Calculated properties

When OsSi (Pm-3m) (stoichiometric crystal) is calculated with RPBE + transition-state theory with r2SCAN vibrations (remark: the same calculation in r2SCAN missed its lab check on diffusion in compounds; a lower path may exist), the Arrhenius activation energy at 300 °C of the net-transport (not tracer) diffusivity of Os is 4.41 eV, the log10 of the net-transport (not tracer) diffusivity of Os in cm²/s at 100 °C is -60.3, the log10 of the net-transport (not tracer) diffusivity of Os in cm²/s at 300 °C is -39.5 and the log10 of the net-transport (not tracer) diffusivity of Os in cm²/s at 400 °C is -33.7.

We ran r2SCAN + transition-state theory with r2SCAN vibrations on OsAl (Pm-3m) (0.2 at.% excess Al) (remark: this method missed its lab check on diffusion in compounds; uses lower magnetic states in which it wasn't relaxed; a lower path may exist) and found that its Arrhenius activation energy at 300 °C of the net-transport (not tracer) diffusivity of Os is 3.76 eV, its log10 of the net-transport (not tracer) diffusivity of Os in cm²/s at 100 °C is -54.0, its log10 of the net-transport (not tracer) diffusivity of Os in cm²/s at 300 °C is -36.3, its log10 of the net-transport (not tracer) diffusivity of Os in cm²/s at 400 °C is -31.4, its prefactor of the net-transport (not tracer) diffusivity of Os is 0.0006 cm²/s and its activation volume of the net-transport (not tracer) diffusivity of Os is 1.01 atomic volumes.

When Os2Al3 (#139) (stoichiometric composition) is calculated with r2SCAN + transition-state theory with r2SCAN vibrations (remark: this method missed its lab check on diffusion in compounds; a lower path may exist; uses lower magnetic states in which it wasn't relaxed), the Arrhenius activation energy at 300 °C of the net-transport (not tracer) diffusivity of Os (in the basal plane) is 4.39 eV, the log10 of the net-transport (not tracer) diffusivity of Os in cm²/s at 100 °C (in the basal plane) is -62.0, the log10 of the net-transport (not tracer) diffusivity of Os in cm²/s at 300 °C (in the basal plane) is -41.3, the log10 of the net-transport (not tracer) diffusivity of Os in cm²/s at 400 °C (in the basal plane) is -35.6, the prefactor of the net-transport (not tracer) diffusivity of Os (in the basal plane) is 0.002 cm²/s and the activation volume of the net-transport (not tracer) diffusivity of Os (in the basal plane) is 0.95 atomic volumes.